N-transfer step from adsorbed NHN to the Ir(100) surface, NHN* → NH* + N* by rev-vdW-DF2 → N–N distance at the transition state (breaking bond) 1.95 Å, magnitude of the imaginary vibrational wavenumber at the saddle point, slab kept rigid 459 1/cm, net Bader charge on the adsorbate in the activated complex -0.94 e, ZPE correction to Ea,fwd -0.07 eV